With r2SCAN, we obtain for a neutral Zr vacancy (next to 3 Se and 3 Te) in HfZr2Se3Te3 in P3m1 (36-atom cell, from the pure elements) (remark: doubtful: it includes the strain energy of another functional's geometry) a formation enthalpy of 5.23 eV.
Calculations on a neutral Mg-on-Si antisite defect (Mg(Si)) in BaMg4GeSi2 in P4/mmm (32-atom cell) with r2SCAN yield an avg. 1NN radial relaxation around the defect (+ outward, − inward) of 0.167 Å and a largest host-atom relaxation distance of 0.167 Å.
With r2SCAN, we obtain for thallium(III) fluoride(100) surface in Pnma (8.8 Å film) a theoretical minimum vertical band gap of 1.524 eV.
Calculations on ordered Cd0.8Hg0.2S0.6Te0.4(010) surface in Cm (6.5 Å film) with HISS (remark: doubtful: it includes the strain energy of another functional's geometry) yield a surface formation energy of 0.33 J m⁻².
Calculations on ZrCrAlC in P-6m2 with PBEsol+DMFT yield a maximum long-time d-shell magnetic moment in the paramagnetic phase of 0.758 Bohr magnetons, a max. instantaneous d moment of 2.090 Bohr magnetons and a ratio of the quasiparticle effective mass to the band mass of 1.432.
Calculations on HfTa2NbC4(11-20) surface in R3m (4.8 Å film) with r2SCAN yield a ⟨dNN⟩ of 2.169 Å, a z_max − z_min of the slab's atomic positions of 3.198 Å and a minimum interatomic distance of 2.095 Å.
Calculations on ordered Sn1.5SiGe0.5N4 in Cm with HSE06 yield an electron effective mass m* of 0.28 m₀.
With HSE06, we obtain for a thin (110)-oriented layer of V2Mo (about 11 Å thick, with Si for the outermost V) a DOS within ~0.2 eV of EF of 0.444 states/eV per atom.
With LAK, we obtain for MgZn2S3(100) surface in Cmc21 (11.6 Å film) (remark: doubtful: it includes the strain energy of another functional's geometry) a surface formation energy of 0.53 J m⁻².
Calculations on S incorporated on the O sublattice (S(O)) (site 3 of 3) in Ba6O5F in C2/m (1 in 15) with PBEsol yield a DOS within ~0.4 eV of EF of 0.185 states/eV per atom.
Calculations on Ga incorporated on the Ni sublattice (Ga(Ni)) (11-fold site) in dinickel germanide in P63/mmc (1 in 24) with PBEsol yield a DOS within ~0.4 eV of EF of 0.554 states/eV per atom.
Calculations on Mn2ZnC in P63/mmc with optB86b-vdW yield a DOS within ~0.4 eV of EF of 0.704 states/eV per atom, a spin polarization P close to the Fermi level of 8.81 % and a largest local magnetic moment (spin contribution) of 1.959 Bohr magnetons.
Calculations on a sheet of Hf2ZrSnS8 in Pm (2 layers) with r2SCAN+rVV10 yield a VBM depth below vacuum of 6.84 eV.
Calculations on TaCo2Ni(100) surface in I-4m2 (9.0 Å film) with HSE06 (remark: doubtful: the cells may be in different spin or electronic states, so their differences needn't come from the stated change) yield a workfunction of 4.19 eV.
With PBEsol, we obtain for the (10-10) surface of Hf6VAs2 in P-62m (12.7 Å film) a DOS within ~0.2 eV of EF of 0.934 states/eV per atom.
With HSE06, we obtain for Mg14YSc in P4/mmm an E_f of -0.02 eV atom⁻¹.
With PBEsol, we obtain for La3Pd4Zn4 in C2/m a DOS within ~0.4 eV of EF of 0.547 states/eV per atom.
With PBEsol, we obtain for a neutral Pd vacancy in Y2PdGa in Fm-3m (32-atom cell) a DOS within ~0.4 eV of EF of 0.706 states/eV per atom.
With HSE06, we obtain for ordered YP0.8Sb0.2(11-20) surface in R-3m (8.0 Å film) (remark: doubtful: it includes the strain energy of another functional's geometry) a surface formation energy of 1.38 J m⁻².
With vdW-DF3-opt1, we obtain for CaRuAsF in P4/nmm (remark: doubtful: it includes the strain energy of another functional's geometry) an E_f of -1.94 eV atom⁻¹.
With HSE06, we obtain for S incorporated on the Te sublattice (S(Te)) (site 2 of 2) in Pd13Te3 in Fd-3m (1 in 6) a ΔE_sub of 1.42 eV.
With LDA, we obtain for La4Ag3Sn(100) surface in I4/mmm (5.4 Å film) (remark: doubtful: it includes the strain energy of another functional's geometry) a surface formation energy of 0.91 J m⁻².
Calculations on ordered PbSn2S1.5Se1.5(110) surface in P2/m (7.2 Å film) with PBEsol yield a surface formation energy of 0.36 J m⁻².
Calculations on Pb incorporated on the Mo sublattice (Pb(Mo)) (next to 3 Mo, 1 Ti and 12 V) in TiV8Mo3 in P3m1 (1 in 9) with r2SCAN yield a lattice parameter a of 4.985 Å, a c-axis lattice parameter of 8.030 Å, a mean distance between the dopant and its 16 nearest neighbours of 2.974 Å and a relative change in volume per atom of 1.049 %.